Crystal; Symmetry; Theory; net magnetisation with non-collinear spins allowed [μB per formula unit]
Bi5Fe7O18; C2; r2SCAN, by a search for non-collinear orders; 3.15